1. amorphous InGaZnO4 generated with a cooling rate of 3 K/ps, O atom (bonded to 2 Ga and 2 Zn; 2.98 Å from the defect) at interstitial H (charge -1; as H on metal; nearest metals Zn at 1.6 Å, Zn at 1.8 Å, Ga at 3.0 Å, Zn at 3.4 Å and Zn at 3.4 Å): HSE06 on r²SCAN geometries (remark: such values missed their lab check; a learned potential made the glass; usually not the lowest form at this charge; includes a lasting rearrangement of the glass) quadrupole coupling C_Q of ¹⁷O 3.42 MHz
2. amorphous In-Zn oxide (In:Zn = 1:3), O atom (bonded to 4 Zn; 3.03 Å from the defect) at interstitial H (charge -1; as a hydroxyl; nearest metals Zn at 2.4 Å, In at 2.5 Å, Zn at 2.6 Å, In at 2.6 Å and Zn at 2.8 Å): r2SCAN (remark: such values missed their lab check; a learned potential made the glass; metals trap two of the electrons, and in HSE06 such forms are almost never as stable as charge +1; includes a lasting rearrangement of the glass) quadrupole coupling C_Q of ¹⁷O 2.00 MHz, field-gradient asymmetry η 0.68
3. amorphous Ga2O3, O atom (bonded to 3 Ga at 1.84 to 1.98 Å), defect-free, quenched sample 4: r²SCAN with semicore states (remark: such values missed their lab check; a learned potential made the glass) quadrupole coupling C_Q of ¹⁷O 6.61 MHz
4. amorphous indium gallium zinc oxide with an atomic ratio of In:Ga:Zn = 1:1:2, O atom (bonded to 1 In, 1 Ga and 2 Zn; 3.11 Å from the defect) at interstitial H (charge -1; as H on metal; nearest metals Ga at 1.6 Å, Ga at 2.4 Å, In at 2.4 Å, Zn at 2.5 Å and Zn at 3.2 Å): r2SCAN (remark: such values missed their lab check; a learned potential made the glass; usually not the lowest form at this charge) quadrupole coupling C_Q of ¹⁷O 3.65 MHz, field-gradient asymmetry η 0.76